* Ga₂AlSb₃ in P31m, lead atom occupying an aluminum lattice site, 1 in every 6 substituted: DFT-r2SCAN (remark: doubtful) substitution energy 1.28 eV
* palmierite-type Ba3Nb2O8 in R-3m, Bi substituting for Nb, 1 in 4: PET-MAD-S 1.6 (machine-learned potential) substitution energy 8.11 eV
* LaAuIn₅ in P4/mmm, lead atom occupying an indium lattice site (12-fold site), 1 in every 20 substituted: DFT-HSE06 (remark: doubtful: it includes the strain energy of another functional's geometry) substitution energy 0.15 eV
* HfZrSn2S8 in C2/m, As substituting for S (next to 1 Hf, 1 Sn and 1 Zr), 1 in 32: DFT-PBEsol substitution energy 2.33 eV
* Fr₃HCl₂ in P-3m1, rubidium atom occupying a francium lattice site (next to 3 Cl and 3 H), 1 in every 12 substituted: r²SCAN+D3(BJ) substitution energy -0.03 eV
* InGa₅P₄As₂ in C222, silicon atom occupying a gallium lattice site (site 1 of 3), 1 in every 10 substituted: MACE-MPA-0+D3(BJ) (machine-learned potential) substitution energy 0.77 eV
* Ta₃Al in Pm-3n, niobium atom occupying a tantalum lattice site, 1 in every 24 substituted: SevenNet-l3i5 (machine-learned potential) substitution energy -0.07 eV
* ScIBr in P2₁/m, sulfur atom occupying a bromine lattice site, 1 in every 8 substituted: r²SCAN+D3(BJ) substitution energy -0.91 eV
* In4Ga4As3Sb5 in Pmm2, Sn substituting for Sb (site 2 of 5), 1 in 10: GAM (remark: doubtful: it includes the strain energy of another functional's geometry) substitution energy 0.73 eV
* V₄InC₂Sb in P-6m2, tungsten atom occupying a vanadium lattice site (site 2 of 2), 1 in every 16 substituted: DFT-HSE06 substitution energy 1.20 eV
* Si₇C₅Ge₂ in Imm2, tin atom occupying a germanium lattice site, 1 in every 4 substituted: DFT-r2SCAN substitution energy 0.94 eV
* tetragonal Cr₂B, bromine atom occupying a boron lattice site, 1 in every 8 substituted: r²SCAN+SOC substitution energy 6.35 eV
* cubic CdSe in F-43m, lead atom occupying a cadmium lattice site, 1 in every 16 substituted: DFT (LDA) (remark: doubtful: it includes the strain energy of another functional's geometry) substitution energy 0.89 eV
* WMoSeTe₃, bismuth atom occupying a tellurium lattice site (site 1 of 3) in a sheet, 1 in every 18 substituted: revTPSS (remark: doubtful: it includes the strain energy of another functional's geometry) substitution energy 1.55 eV
* Zr₅Al₂Sb in Fmmm, bismuth atom occupying an antimony lattice site, 1 in every 4 substituted: DFT (LDA) (remark: doubtful: it includes the strain energy of another functional's geometry) substitution energy 0.88 eV
* Nb₂W₂S₅Te₃ in Pm, tantalum atom occupying a niobium lattice site (4-fold site), 1 in every 4 substituted: HSE06+D3(BJ) (remark: doubtful: it includes the strain energy of another functional's geometry) substitution energy -0.01 eV